Simulation summary

| Compound | Space group | Functional | Bulk modulus [GPa] |
|---|---|---|---|
| InGaN2 | P-4m2 | PET-MAD-S 1.6 (machine-learned potential) | 160 |
| Ga3Al2InSb6 | Cm | MACE-MPA-0 (machine-learned potential) | 34 |
| cubic perovskite PbSnO3 | Pm-3m | MACE-MPA-0 (machine-learned potential) | 148 |
| ordered NaBr0.5Cl0.5 | P4/mmm | PBE | 21 |
| Li4TaBiNb2O12 | R3 | PBEsol | 118 |
| B6N3As2P | P31m | PBE | 191 |
| Al3As2PO12 | C2 | MACE-MPA-0+D3(BJ) (machine-learned potential) | 33 |
| ordered YPtSn0.75Ge0.25 | P-43m | MACE-MPA-0 (machine-learned potential) | 62 |
| ordered Sn0.0625Si0.3125Ge0.625 | Imm2 | PET-OMat-S (machine-learned potential) | 62 |
| ScAl2GaO6 | R3 | SevenNet-0 (machine-learned potential) | 205 |
| KLiSnN2 | P-4m2 | WC | 57 |
| ordered AlSb0.5As0.5 | Pmn2_1 | PET-OMat-S (machine-learned potential) | 57 |
| ordered AlSb0.5P0.1As0.4 | P1 | PET-MAD-S 1.6 (machine-learned potential) | 59 |
| ordered Ga0.5Al0.5P0.875As0.125 | P3m1 | MACE-MPA-0 (machine-learned potential) | 86 |
| SbTaO4 | Pc | PBEsol | 68 |
| Si2P2O | Cmc2_1 | SevenNet-0 (machine-learned potential) | 29 |